DFT results

Within HSE06+D3(BJ), γ-SeO2 (space group Pmc21) is found to have a calculated smallest direct gap of 5.262 eV.

hexagonal Ti3C2As (space group P63/mmc) was studied in r2SCAN meta-GGA, where its lattice constant a equals 3.159 Å, its lattice constant c equals 16.91 Å, its density equals 5.509 g/cm³, its mean distance to the nearest neighbour equals 2.219 Å, its shortest distance from Ti to its first shell of neighbours equals 2.118 Å and its longest distance from Ti to its first shell of neighbours equals 2.222 Å.

tetragonal HfMn2Ni9 (space group P4/mmm) was studied in GGA-PBEsol, where its transverse speed of sound in a polycrystal equals 3.129 km/s and its elastic Debye temperature equals 462.4 K.

Within evGW@r2SCAN, rhombohedral Mg3Ga2O6 (space group R3m) is found to have a calculated smallest direct gap of 5.367 eV.

Within r2SCAN meta-GGA, CaSc2FeSe6 (space group R-3) is found to have an energy of formation of -1.4 eV per atom.

orthorhombic AuMnZrS4 (space group Imma) was studied in PET-OMat-S (machine-learned potential) (remark: without LO-TO splitting), where its top optical phonon equals 355 cm⁻¹.

cinnabar (HgS) (+1.5% biaxial strain in the (11-20) plane, other dimensions held) was studied in HSE06+D3 (remark: doubtful: two programs disagree under rev-vdW-DF2), where its calculated smallest direct gap equals 2.714 eV. As measured, unstrained HgS (α (cinnabar, hexagonal), P3121) has a band gap of 2.0 eV.

tetragonal Zr4MoGa3 (space group I4/mcm) (at 16 GPa) was studied in GGA-PBEsol, where its density of states within about 0.4 eV of the Fermi level equals 0.832 states/eV per atom.

orthorhombic LaSeCl (space group Pmmn) (on the lattice of YSeCl) was studied in DD-r2SCANH, where its calculated band gap equals 3.2 eV.

Mg5SSeTe3 (space group R3m) was studied in DFT-LDA, where its hole mass (harmonic mean over directions) equals 0.488 m_e.

Within GGA-PBEsol, graphitic ZnO is found to have a calculated smallest direct gap of 0.942 eV. When ZnO (P63mc) is measured, the band gap is 3.37 eV (300 K).

rhombohedral Ga4Al3SbAs6 (space group R3m) (+0.75% shear strain between [11-20] and [0001]) was studied in MACE-MPA-0 (machine-learned potential), where its energy relative to the unstrained cell equals 0.114 meV/atom and its shear stress equals 0.200 GPa.